First-principles data

the aqueous oxidation of the Si-B bond of SiF3-BH3⁻ (a cluster model of boron-doped silicon) by peracetic acid, 3 further explicit waters, etchant at 1 mol/L, multistep oxidation by ωB97M-V/SMD//B3LYP-D4 (remark: this method missed its lab check) => E_el(reactant complex) − E_el(separated reactants) -30.1 kJ/mol, electronic energy of the first transition state (Si–O bond formation with 2 hydrogen transfers) with respect to the isolated reactants 39.1 kJ/mol, electronic energy of INT (adduct) relative to infinitely separated reactants 31.0 kJ/mol, ΔE_el of the second saddle point vs. separated reactants, B-O forms, Si-B breaks, O-O breaks and H transfer 58.0 kJ/mol, ΔE_el(separated reactants → product complex) -506.2 kJ/mol